Sn$_2$Ge$_5$Si (Pm, no. 6), neutral point defect Vac$_{Sn}$ (next to 2 Ge and 2 Si), 32-atom cell, from the pure elements by MS2 (remark: doubtful: it includes the strain energy of another functional's geometry) -> formation energy 3.39 eV
Ca2RhAl3 (P63/mmc), neutral Ca vacancy, 36-atom cell, from the pure elements by HSE06 (remark: doubtful: it includes the strain energy of another functional's geometry) -> formation energy 2.25 eV
Ta$_2$MoAlN$_2$ (P4/nmm, no. 129), neutral point defect Vac$_{Ta}$ (site 1 of 2), 48-atom cell, from the pure elements by MS1 (remark: doubtful: it includes the strain energy of another functional's geometry) -> formation energy 2.28 eV
Ti2TaNbC2 (P3m1), neutral C vacancy (next to 3 Nb and 3 Ta), 48-atom cell, from the pure elements by GGA-PBEsol -> formation energy 2.63 eV
Hf6TiN7 (R-3), neutral N interstitial, 28-atom cell, from the pure elements by HSE06 (remark: doubtful: it includes the strain energy of another functional's geometry) -> formation energy 3.17 eV
InGa$_3$AsSb$_3$ (Cm, no. 8), neutral point defect Vac$_{In}$, 32-atom cell, from the pure elements by r²SCAN -> formation energy 0.59 eV
ZrSe$_2$Br$_2$ (C2/m, no. 12), neutral point defect Vac$_{Se}$ (site 2 of 2), 30-atom cell, from the pure elements by HSE06+D3(BJ) (remark: doubtful: it includes the strain energy of another functional's geometry) -> formation energy 0.62 eV
RuScSr2O6 (No. 12), neutral interstitial O, 30-atom cell, chemical potentials of the pure elements by r2SCAN+D3(BJ) (remark: not the ground state) -> formation energy 1.52 eV
Hg$_3$Zn$_2$SeTe$_4$ (Imm2, no. 44), neutral point defect Vac$_{Hg}$ (site 2 of 3), 30-atom cell, from the pure elements by GGA-PBEsol -> formation energy 1.57 eV
Cs$_2$Au$_2$SnS$_4$ (Fddd, no. 70), neutral point defect Vac$_{S}$, 36-atom cell, from the pure elements by r2SCAN+D3(BJ)-ATM -> formation energy 1.74 eV
CaYPd$_6$ (P-6m2, no. 187), neutral point defect H$_{i}$, 24-atom cell, from the pure elements by LDA (remark: doubtful: it includes the strain energy of another functional's geometry) -> formation energy -1.08 eV
Cd$_2$SSe (R3m, no. 160), neutral point defect Se$_{S}$ (site 4 of 4), 48-atom cell, from the pure elements by GGA-PBEsol -> formation energy 0.13 eV